Simulation summary

Mo at the [1-10]-tilt Σ11 (113) symmetric grain boundary in fcc Rh, substitutional solute on the Rh site, 2.78 atoms nm⁻² by r²SCAN + Landauer transport (remark: this method missed its lab check on pure metals' clean boundaries; the solute hardly binds there; the solute's site lies off the boundary plane; may not be converged) → solute contribution to the specific grain boundary resistance 0.092 fΩ m², RA 0.286 fΩ m², mean probability of electron backscattering at the interface 40.3 %, G/A (Landauer) 1.410 ×10¹⁵ S/m²
Cl substituting for Cu at the Σ5 (310)[001] symmetric tilt grain boundary in θ-CuAl2, solute concentration per unit boundary area: 2.2 nm⁻² by LAK + Landauer transport (remark: the same calculation in r2SCAN missed its lab check on pure metals' clean boundaries; may include another fault beside the boundary; the solute changed the boundary's structure; may not be converged) → solute contribution to the specific grain boundary resistance 0.762 fΩ m², RA 1.29 fΩ m², mean probability of electron backscattering at the interface 53.8 %, G/A (Landauer) 0.4186 ×10¹⁵ S/m²
Al-decorated Σ9 (114)[1-10] symmetric tilt grain boundary in bcc W, substitutional solute on the W site, 1.17 atoms nm⁻² by PBEsol + Landauer transport (remark: the same calculation in r2SCAN missed its lab check on pure metals' clean boundaries; the functionals differ widely on the added resistance; may not be converged) → solute contribution to the specific grain boundary resistance 0.030 fΩ m², RA 1.26 fΩ m², mean probability of electron backscattering at the interface 54.6 %, G/A (Landauer) 0.4332 ×10¹⁵ S/m²
C at the Σ5 (001) twist grain boundary in fcc Ir, interstitial, 2.71 solute atoms per nm² by PBEsol+SOC + Landauer transport (remark: the same calculation in r2SCAN missed its lab check on pure metals' clean boundaries; may not be converged) → solute contribution to the specific grain boundary resistance -0.010 fΩ m², RA 0.602 fΩ m², mean probability of electron backscattering at the interface 53.7 %, G/A (Landauer) 0.8909 ×10¹⁵ S/m²
F at the grain boundary of a Σ5 (001) twist bicrystal of fcc Cu, substitutional solute on the Cu site, 1.56 atoms nm⁻² by r²SCAN + Landauer transport (remark: this method missed its lab check on pure metals' clean boundaries; may not be converged) → solute contribution to the specific grain boundary resistance 0.092 fΩ m², RA 0.250 fΩ m², mean probability of electron backscattering at the interface 21.7 %, G/A (Landauer) 0.8667 ×10¹⁵ S/m²
Mn replacing Ti at the (113) twin boundary of C54-type TiSi$_2$, solute density 2.79 per nm², axis labels chosen so that a < b < c by LDA + Landauer transport (remark: the same calculation in r2SCAN missed its lab check on pure metals' clean boundaries; what a magnetic solute adds depends strongly on the functional; the functionals differ on the solute's moment; may not be converged; its magnetic state is unsure) → solute contribution to the specific grain boundary resistance 0.46 fΩ m², RA 2.12 fΩ m², mean probability of electron backscattering at the interface 56.0 %, G/A (Landauer) 0.2637 ×10¹⁵ S/m²
Mn substituted on the Co site at the CoSi$_2$ (fluorite) Σ3 (112)[1-10] symmetric tilt boundary, solute concentration per unit boundary area: 2.89 nm⁻² by LDA + Landauer transport (remark: the same calculation in r2SCAN missed its lab check on pure metals' clean boundaries; the solute changed the boundary's structure; what a magnetic solute adds depends strongly on the functional; may not be converged) → solute contribution to the specific grain boundary resistance 0.57 fΩ m², RA 2.15 fΩ m², mean probability of electron backscattering at the interface 63.8 %, G/A (Landauer) 0.2964 ×10¹⁵ S/m²
Ni-site Ti in the Σ5 (210)/[001] symmetric tilt GB of NiAl with the CsCl structure, solute concentration per unit boundary area: 1.36 nm⁻² by r²SCAN + Landauer transport (remark: this method missed its lab check on pure metals' clean boundaries; may not be converged) → solute contribution to the specific grain boundary resistance 0.349 fΩ m², RA 1.17 fΩ m², mean probability of electron backscattering at the interface 54.3 %, G/A (Landauer) 0.4654 ×10¹⁵ S/m²
Al-site Cl in the Σ5 (210)/[001] symmetric tilt GB of RuAl with the CsCl structure, solute concentration per unit boundary area: 0.84 nm⁻² by PBEsol + Landauer transport (remark: the same calculation in r2SCAN missed its lab check on pure metals' clean boundaries; may not be converged) → solute contribution to the specific grain boundary resistance -0.010 fΩ m², RA 1.69 fΩ m², mean probability of electron backscattering at the interface 69.3 %, G/A (Landauer) 0.4109 ×10¹⁵ S/m²